Calculated properties

formula, symmetry, functional, result
tetragonal platinum copper antimonide Pt9CuSb2, "P4/mmm, no. 123", r²SCAN, Cu-site Vzz 1.81 ×10²¹ V/m²; Cu-site field-gradient asymmetry parameter 0.00; abs(CQ) for Cu 9.62 MHz; highest zero-field quadrupole resonance frequency of the Cu nuclei 4.81 MHz; Sb-site Vzz 0.80 ×10²¹ V/m²; Sb-site field-gradient asymmetry parameter 0.00
monoclinic C2H10Co2F4N2O6P2, "C2/c, no. 15", r2SCAN+rVV10, N-site Vzz 3.01 ×10²¹ V/m²; N-site field-gradient asymmetry parameter 0.07; abs(CQ) for N 1.49 MHz; highest zero-field quadrupole resonance frequency of the N nuclei 1.14 MHz; Co-site Vzz 9.73 ×10²¹ V/m²; Co-site field-gradient asymmetry parameter 0.34
orthorhombic yttrium tin selenide Y2SnSe4, "Cmcm, no. 63", r2SCAN+rVV10, Y-site Vzz -1.69 ×10²¹ V/m²; Y-site field-gradient asymmetry parameter 0.61; Sn-site Vzz 18.7 ×10²¹ V/m²; Sn-site field-gradient asymmetry parameter 0.10
tetragonal intermetallic Sr2CaAl, "P4/mmm, no. 123", r²SCAN, Sr-site Vzz -0.01 ×10²¹ V/m²; Ca-site Vzz 0.41 ×10²¹ V/m²; Ca-site field-gradient asymmetry parameter 0.00; abs(CQ) for Ca 0.401 MHz; highest zero-field quadrupole resonance frequency of the Ca nuclei 0.086 MHz; Al-site Vzz -0.78 ×10²¹ V/m²